Computed values

WO3 (space group Pbcn) (+3.6% uniaxial strain along [001]) was studied in HSE, where its lattice constant a equals 7.405 Å, its b equals 7.723 Å, its unit-cell parameter c equals 7.828 Å, its ρ equals 6.880 g/cc, its mean nearest-neighbor separation equals 1.785 Å and its d_min(W–first shell) equals 1.747 Å. In the lab, unstrained WO3 (rhombic, Pbcn) shows a density of 7.16 g/cm³.